When a neutral Sb-on-Se antisite defect (next to 1 Bi and 5 Sb) in a sheet of BiSb₃Se₂Te₄ (20-atom cell, from the pure elements) is calculated with r²SCAN (remark: doubtful: it includes the strain energy of another functional's geometry), the E_f is 1.5 eV.
We ran GGA-PBEsol on the (100) surface of Zn6TeS2Se3 (space group C2) (6.0 Å film) and found that its valence band maximum below the vacuum level is 5.4 eV.
We ran PBE+D3(BJ) on Ga substituting for V in WVS4 (space group P-6m2) (1 in 4) and found that its mean density of states in a window of roughly ±0.4 eV centred on E_F is 0.367 states/eV per atom, its degree of spin polarisation around E_F is 12.50 %, its total magnetic moment per cell is 2.365 μB and its maximum atom-resolved spin moment is 0.728 μB.
We ran revPBE on AlN (space group F-43m) and found that its bulk modulus B_0 is 188 GPa. In the lab, AlN (wurtzite, P63mc) shows a bulk modulus of 210.1 GPa (Brillouin scattering).
When the fcc Pt (001) surface (7.9 Å film) is calculated with r²SCAN, the nearest-neighbor distance averaged over all atoms is 2.744 angstrom, the z_max − z_min of the slab's atomic positions is 5.765 angstrom and the shortest interatomic distance is 2.744 angstrom.
When the (110) surface of L10 PtFe (space group P4/mmm) (5.7 Å film) is calculated with GGA-PBEsol, the E_surf is 2.5 J/m2.
When WCrN₂ (space group P3m1) is calculated with GGA-PBE (remark: doubtful), the E_f is -0.3 eV/atom.
We ran GGA-PBEsol on a (110) film of ordered Cd₀.₅Zn₀.₅Te (about 9 Å thick, with S for the outermost Te) and found that its valence band maximum below the vacuum level is 5.5 eV.